Calculated properties

Calculations on ZrHf5C2N4 (space group C2/m) with PBEsol yield a formation energy from the elements of -1.83 eV per atom.

With PBE, we obtain for AlGa5Ru6 (space group Pmmm) a formation energy from the elements of -0.34 eV per atom.

With PET-OMAD-S (machine-learned potential), we obtain for Pb4SeSnTe4 (space group R3m) a formation energy from the elements of -0.38 eV per atom.

With PBE, we obtain for In3PAsSb (space group P3m1) (remark: doubtful: it includes the strain energy of another functional's geometry) a formation energy from the elements of -0.15 eV per atom.

With LDA, we obtain for Y2ScGaAlN5 (space group Cm) (remark: doubtful: it includes the strain energy of another functional's geometry) a formation energy from the elements of -1.49 eV per atom.

Calculations on ClLiNY (space group R3m) with PBE yield a formation energy from the elements of -1.57 eV per atom.

Calculations on Ni3Pd2Pt3Si4 (space group Pm) with r2SCAN (remark: doubtful: it includes the strain energy of another functional's geometry) yield a formation energy from the elements of -0.59 eV per atom.

Experimentally, InP (F-43m) has a formation enthalpy of -88.7 kJ/mol (298 K). With PET-OMat-S (machine-learned potential), we obtain for rock-salt InP (space group Fm-3m) a formation energy from the elements of 0.02 eV per atom.